r2SCAN meta-GGA gives a substitutional La impurity at the Zr site paired with an interstitial F atom in monoclinic ZrO₂ [P2₁/c, no. 14] (q = -2) an average partial charge from Bader analysis of 2 oxygen atoms 3.0 Å away from the defect center of -1.33 e, a q_Bader(O) for one atom 3.1 Å from the defect center of -1.36 e, a q_Bader(Zr) for one atom 3.2 Å from the defect center of 2.67 e, a q_Bader(O) for one atom 3.3 Å from the defect center of -1.34 e, a q_Bader(O) for one atom 3.4 Å from the defect center of -1.34 e and an average partial charge from Bader analysis of 2 oxygen atoms 3.6 Å away from the defect center of -1.35 e.

r2SCAN meta-GGA gives a substitutional Al impurity at the Hf site paired with a substitutional Ca impurity at the Hf site in monoclinic HfO₂ [P2₁/c, no. 14] (q = -3) a Bader charge of one O atom 3.9 Å from the defect center (higher value of the 2 types at that distance) of -1.35 e and a q_Bader(O) for one atom 4.3 Å from the defect center of -1.35 e.

r2SCAN on r2SCAN+rVV10 geometries predicts that an O atom (in a molecule with no bond to the surface; bonded to C and Si; one of 3 alike) of intact adsorbed SiPh(OMe)3 on α-cristobalite SiO₂ (101) with a trimethylsiloxy grafting density of 2.4 nm⁻² and a surface OH density of 2.4 nm⁻² (adsorbed at an areal density of 0.61/nm²) (remark: one of several forms of this termination) has an initial-state Bader charge of O (no core hole) of -1.39 e, a Bader charge on O in the core-hole state, including the charge of the hole of -0.79 e, a ΔN_Bader of the adsorbate (core-hole state minus ground state, overestimates charge transfer) of 0.06 and a spread of initial-state O 1s binding-energy shifts over like sites (maximum minus minimum) of 0.32 eV.

r2SCAN on r2SCAN+rVV10 geometries predicts that an O atom (bonded to C, and to 2 Zn of the surface) of intact adsorbed acetic acid on wurtzite ZnO(101̄0) face after fluorination to 11.9 F atoms per nm² (adsorbed at an areal density of 0.75/nm²) (remark: the surface is metastable, as it has a lower form) has an initial-state Bader charge of O (no core hole) of -1.26 e, a Bader charge on O in the core-hole state, including the charge of the hole of -0.75 e and a ΔN_Bader of the adsorbate (core-hole state minus ground state, overestimates charge transfer) of 0.21.

r2SCAN meta-GGA gives a substitutional Re impurity at the Ga site in β-Ga₂O₃ (charge +4, on the Ga site with 4 O at 1.84 to 1.87 Å, atom: O with 1 Re at 1.75 Å, 1.7 Å from the defect) a ground-state partial charge on oxygen from Bader analysis of -0.90 e and a Bader charge difference Δq of O (defective minus pristine crystal) of 0.40 e.